DFT results

Task: estimate the DFT (r2SCAN) result for RbBiSiS4 [P2_1/c].
Answer: TD-DFT optical penetration depth δp at λ = 30.4 nm 81.7 nm, TD-DFT optical penetration depth δp at λ = 58.4 nm 16.3 nm, reflectivity at 30.4 nm (TDDFT) 0.19 % and reflectivity at 58.4 nm (TDDFT) 5.5 %

Task: estimate the DFT (r2SCAN) result for UH8C6O6 [P-1].
Answer: TD-DFT optical penetration depth δp at λ = 30.4 nm 21.8 nm, TD-DFT optical penetration depth δp at λ = 58.4 nm 10.8 nm, reflectivity at 30.4 nm (TDDFT) 0.84 % and reflectivity at 58.4 nm (TDDFT) 5.5 %

Q: What does DFT (r2SCAN) give for Ag2FeSiS4 [Pmn2_1]?
A: The TD-DFT optical penetration depth δp at λ = 30.4 nm is 33.0 nm, the TD-DFT optical penetration depth δp at λ = 58.4 nm is 14.6 nm, the reflectivity at 30.4 nm (TDDFT) is 0.30 % and the reflectivity at 58.4 nm (TDDFT) is 7.3 %.

Q: What does DFT (r2SCAN) give for lime (calcium oxide)?
A: The TD-DFT optical penetration depth δp at λ = 30.4 nm is 15.8 nm, the TD-DFT optical penetration depth δp at λ = 58.4 nm is 17.2 nm, the reflectivity at 30.4 nm (TDDFT) is 3.78 % and the reflectivity at 58.4 nm (TDDFT) is 1.94 %.

Q: What does DFT (r2SCAN) give for KEuIrH6 [F-43m]?
A: The TD-DFT optical penetration depth δp at λ = 30.4 nm is 25.8 nm, the TD-DFT optical penetration depth δp at λ = 58.4 nm is 12.1 nm, the reflectivity at 30.4 nm (TDDFT) is 0.80 % and the reflectivity at 58.4 nm (TDDFT) is 3.46 %.

Task: estimate the DFT (r2SCAN) result for Ti3WC4 [R-3m].
Answer: TD-DFT optical penetration depth δp at λ = 30.4 nm 14.4 nm, TD-DFT optical penetration depth δp at λ = 58.4 nm 5.6 nm, reflectivity at 30.4 nm (TDDFT) 0.73 % and reflectivity at 58.4 nm (TDDFT) 30.5 %

Task: estimate the DFT (r2SCAN) result for Mn6Zn2CN [P4/mmm].
Answer: TD-DFT optical penetration depth δp at λ = 30.4 nm 21.6 nm, TD-DFT optical penetration depth δp at λ = 58.4 nm 9.9 nm, reflectivity at 30.4 nm (TDDFT) 0.47 % and reflectivity at 58.4 nm (TDDFT) 7.9 %

Q: What does DFT (r2SCAN) give for HoRh2P2 [P4/nmm]?
A: The TD-DFT optical penetration depth δp at λ = 30.4 nm is 13.4 nm, the TD-DFT optical penetration depth δp at λ = 58.4 nm is 10.5 nm, the reflectivity at 30.4 nm (TDDFT) is 1.96 % and the reflectivity at 58.4 nm (TDDFT) is 16.7 %.